First-principles data

ordered AgCl0.5Br0.5(100) slab (#42), t_film = 16.8 Å | N12-SX | theoretical band gap: 2.68 eV
LuGaB2O6 (#148) | SevenNet-l3i5 (machine-learned potential) | energy of formation: -2.64 eV per atom
ordered PdGe0.5Si0.5(110) slab (#99), t_film = 14.5 Å | r²SCAN+rVV10 (remark: doubtful) | work function: 4.77 eV
MnCoP6 (#12), neutral P interstitial (P(i)), simulation box of 32 atoms | DFT-PBEsol | density of states within about 0.4 eV of the Fermi level: 0.376 states/eV per atom | spin polarisation near the Fermi level: -54.99 % | net spin moment of the cell: 4.408 μB | largest spin moment on one atom: 1.656 μB
TiSi2C3(100) slab (#44), t_film = 9.4 Å | HSE03 | ionization potential: 5.05 eV
Hf2IrAl3(10-10) slab (#194), t_film = 4.5 Å | DFT-r2SCAN | density of states within about 0.2 eV of the Fermi level: 1.024 states/eV per atom
BaZn2GeSi (#107), Sr dopant on a Ba site (Sr(Ba)), 1 out of 5 | WC (remark: doubtful: it includes the strain energy of another functional's geometry) | substitution energy: 0.11 eV
ZnO (R3m), (11-20) surface, 9.7 Å film | DFT-r2SCAN (remark: doubtful: the cell isn't fully relaxed) | ionization potential: 6.15 eV [experimental value: ZnO (P63mc): ionisation energy = 7.82 eV (photothreshold)]
MnAg3S4 (I-42m) | DFT-r2SCAN | energy of formation: -0.29 eV per atom
K2CeAg2S4 (#12) | DFT-r2SCAN | density: 4.229 g/cm³ | mean distance to the nearest neighbour: 2.719 Å | lattice constant a: 14.95 Å | lattice constant b: 4.130 Å | lattice constant c: 7.649 Å | β of the conventional cell: 110.7 °
Hf2Sn2PtSe10 (#8), free-standing 2D crystal, 1 monolayer | DFT-r2SCAN | electron affinity: 4.86 eV
YAu3Ga2 (#12) | r²SCAN+SOC | density of states within about 0.4 eV of the Fermi level: 0.324 states/eV per atom
SnZnSeTe (#186), free-standing 2D crystal, 1 monolayer | r²SCAN+rVV10 | energy of formation: -0.33 eV per atom
spinel SnGe2N4 | DFT-r2SCAN | mean electron mass: 0.16 electron masses
Ag2CuAsO4 (P1), S substituting for O (site 3 of 4), 1 in 16 | DFT-HSE06 | theoretical widest gap near the Fermi level: 0.959 eV | theoretical gap between filled and empty levels: 0.959 eV
IrCu (P4/nmm) | DFT-PBEsol | density of states within about 0.2 eV of the Fermi level: 0.716 states/eV per atom | mean Fermi velocity: 3.478 10⁵ m/s | shear modulus (Hill average): 116.9 GPa | Young's modulus (Hill average): 302.8 GPa | elastic constant C11: 441.4 GPa | elastic constant C12: 166.4 GPa
MgScZn3 (Cmcm), (001) surface, 8.7 Å film | OFR2 (remark: doubtful: it includes the strain energy of another functional's geometry) | surface energy: 1.37 J/m²
hexagonal niobium disilicide(0001) slab, t_film = 8.8 Å | r²SCAN+rVV10 | work function: 4.06 eV [experimental value: NbSi2 (P6222): work function = 4.19 eV (298 K)]
LaRhGa, (10-10) film, about 12 Å thick (on the ordered crystal's own axes) | DFT-r2SCAN | density of states within about 0.2 eV of the Fermi level: 0.725 states/eV per atom
Ca4Ir4RuAu3 (#10) | DFT (LDA) (remark: doubtful: it includes the strain energy of another functional's geometry) | energy of formation: -0.44 eV per atom
Mo4Cr (#87) | HISS | density of states within about 0.2 eV of the Fermi level: 0.417 states/eV per atom
ScCuGe (P31m), Al substituting for Ge (next to 3 Cu and 6 Sc), 1 in 9 | DFT-HSE06 | substitution energy: 1.43 eV
LaPdGa (#157), Al dopant on a Ga site (Al(Ga)), 1 out of 9 | r²SCAN+SOC (remark: doubtful: it includes the strain energy of another functional's geometry) | substitution energy: 0.08 eV
Zr3V2C5 (#166), neutral missing C atom (Va(C)) (next to 6 V), simulation box of 40 atoms | WC | density of states within about 0.4 eV of the Fermi level: 0.343 states/eV per atom